hexagonal In2Pd4YSr [P-6m2], (10-11) facet, top layer Pd, then Pd by DFT-r2SCAN => vacuum work function 4.12 eV
AlMo2TiC2 MAX phase, (0001) facet, top layer Mo, then C by DFT-r2SCAN => vacuum work function 4.71 eV
tetragonal Cu2CaP2 [I4/mmm], (101) facet, top layer half a plane of Ca, then Cu by DFT-r2SCAN => vacuum work function 1.97 eV
cubic Cu3AsO4 [P-43m], (111) facet, top layer half a plane of O, then Cu3As by DFT-r2SCAN => vacuum work function 5.00 eV
orthorhombic Ir5Sr2B4 [Fmmm], (111) facet, top layer Ir, then Sr by DFT-r2SCAN => vacuum work function 3.56 eV
hexagonal BiCuCa [P6_3/mmc], (10-10) facet, top layer half a plane of Ca, then CuBi by r2SCAN+rVV10 => vacuum work function 2.15 eV
Ti3GaN [Cmcm], (001) surface, ending in TiGa over Ti by DFT-r2SCAN => vacuum work function 4.18 eV
SrBi3 [Pm-3m], (111) surface, ending in SrBi3 over SrBi3 by r2SCAN+rVV10 => vacuum work function 3.79 eV
cubic PtNi7 [Fm-3m], (111) facet, top layer 4 Ni, then Ni3Pt by DFT-r2SCAN => vacuum work function 4.86 eV
cubic Ir3Ge7 [Im-3m], (110) facet, top layer IrGe, then Ge by DFT-r2SCAN => vacuum work function 4.74 eV
monoclinic Mo2Ce2C3 [C2/m], (100) facet, top layer half a plane of C, then Ce by DFT-r2SCAN => vacuum work function 3.66 eV
GaTi2N MAX phase, (10-10) facet, top layer half a plane of N, then Ti2Ga by DFT-r2SCAN => vacuum work function 4.35 eV
ScMgNi [Cmcm], (001) surface, ending in ScMgNi over ScMgNi by DFT-r2SCAN => vacuum work function 3.60 eV
tetragonal FeMn2B2 [P4/mbm], (100) facet, top layer half a plane of Fe, then B by DFT-r2SCAN => vacuum work function 4.32 eV
Ca3Au3In [Pnma], (001) surface, ending in half a plane of Ca over Au by DFT-r2SCAN => vacuum work function 3.05 eV
pilsenite (Bi4Te3) [R-3m], (10-11) facet, top layer Te, then Bi by r2SCAN+rVV10 => vacuum work function 4.53 eV
hexagonal ZnPdGd [P-62m], (11-21) facet, top layer PdZn, then Gd by DFT-r2SCAN => vacuum work function 3.67 eV
tetragonal VTi3La2O10 [I-4m2], (001) facet, top layer TiO2, then O, La, O, O, Ti, O and V by DFT-r2SCAN => vacuum work function 2.79 eV
hexagonal CuBaP [P6_3/mmc], (0001) facet, top layer half a plane of Ba, then CuP by DFT-r2SCAN => vacuum work function 1.69 eV
hexagonal InPtSc [P-62m], (11-20) facet, top layer 2 In, then 3 Pt by DFT-r2SCAN => vacuum work function 3.99 eV
orthorhombic CrHo3B7 [Cmcm], (001) facet, top layer B, then B and HoCrB by DFT-r2SCAN => vacuum work function 4.27 eV
tetragonal Bi3Sr6O2 [I4/mmm], (101) facet, top layer Sr, then O by r2SCAN+rVV10 => vacuum work function 3.08 eV
rhombohedral GaCu2RuSc4 [R-3m], (0001) facet, top layer Cu, then Sc by DFT-r2SCAN => vacuum work function 3.65 eV
tetragonal GaCo4Fe3 [P4/mmm], (100) facet, top layer FeCo2Ga, then Fe2Co2 by DFT-r2SCAN => vacuum work function 4.63 eV
orthorhombic W5Nb [Cmmm], (110) facet, top layer Nb, then W by DFT-r2SCAN => vacuum work function 3.63 eV
cubic InY3N [Pm-3m], (100) facet, top layer Y2N, then YIn by DFT-r2SCAN => vacuum work function 3.15 eV
LaAg3Al2 [P6/mmm], (10-10) surface, ending in Al over 2 Ag by DFT-r2SCAN => vacuum work function 4.31 eV
cubic Sn7Ir3 [Im-3m], (110) facet, top layer Sn, then IrSn2 by DFT-r2SCAN => vacuum work function 4.27 eV
cubic SnPd2Dy [Fm-3m], (100) facet, top layer 2 Pd, then DySn by DFT-r2SCAN => vacuum work function 4.48 eV
monoclinic V3Te4 [C2/m], (20-1) facet, top layer Te, then VTe by DFT-r2SCAN => vacuum work function 4.91 eV
monoclinic RuAuTe4 [P2/m], (001) facet, top layer Te, then Au by r2SCAN+rVV10 => vacuum work function 5.55 eV
hexagonal Ru6Li2NaO12 [P-6], (11-20) facet, top layer Li (out of NaLi2), then O by DFT-r2SCAN => vacuum work function 5.02 eV